DFT results

monoclinic Ca₂Pt₂Al₃ (C2/m) by r2SCAN -> reflectance at 450 nm 48 %, reflectance at 550 nm 51 %, reflectance at 633 nm 54 %, reflectance at 650 nm 55 %
monoclinic NaInCr₂O₈·2H₂O (C2/m) by r2SCAN -> mean Bader effective charge Q_B of Na 0.92 e, mean Bader effective charge Q_B of In 2.11 e, mean Bader effective charge Q_B of Cr 2.21 e, mean Bader effective charge Q_B of O -1.01 e, mean Bader effective charge Q_B of H 0.66 e
tetragonal ZrV₂Al₅ (I4/mmm) by r2SCAN (remark: metallic, and in good metals electrons carry most of the heat) -> B/G 1.31, speed of sound (longitudinal) 6.91 km s⁻¹, speed of sound (transverse waves) 4.25 km s⁻¹, mean sound velocity v_m 4.69 km s⁻¹, Debye temp. 558 K, amorphous limit of the lattice thermal conductivity 1.4 W/m-K
monoclinic Mn₂V₃Te₈ (C2/m) by r2SCAN+rVV10 -> average Bader volume per Mn atom 12.9 Å3, average Bader volume per V atom 12.0 Å3, average Bader volume per Te atom 34.4 Å3
triclinic C₇H₇CeN₂O₈ (P-1) by r2SCAN+rVV10 -> number of 2p electrons per oxygen atom in filled states 4.7, mean energy of the filled oxygen 2p states measured from the valence band edge -5.85 eV, number of 2p electrons per nitrogen atom in filled states 3.2, mean energy of the filled nitrogen 2p states measured from the valence band edge -6.22 eV, number of 1s electrons per hydrogen atom in filled states 0.5, mean energy of the filled hydrogen 1s states measured from the valence band edge -8.68 eV
Cu2ICl3 (Pm) by r2SCAN+rVV10 -> effective hole mass for density of states calculations 5.6 m_0, effective density of states in the valence band at 300 K 3.3e+20 per cm³, separation of the two highest valence bands in the VBM spin channel 0.02 eV
trigonal Ti₃Nb₂Ga (P-3m1) by r2SCAN -> EFG V_zz (Nb) -0.70 ×10²¹ V/m², (V_xx − V_yy)/V_zz at the Nb site 0.00, absolute value of the nuclear quadrupole coupling constant of niobium 5.45 MHz, highest-frequency Nb NQR line 0.908 MHz, EFG V_zz (Ga) -1.86 ×10²¹ V/m², (V_xx − V_yy)/V_zz at the Ga site 0.00
α-CuNb₂O₆ by r2SCAN -> number of 3d electrons per copper atom in filled states 9.2, mean energy of the filled copper 3d states measured from the valence band edge -2.03 eV, number of 4d electrons per niobium atom in filled states 2.5, mean energy of the filled niobium 4d states measured from the valence band edge -4.44 eV, number of 2p electrons per oxygen atom in filled states 4.9, mean energy of the filled oxygen 2p states measured from the valence band edge -3.32 eV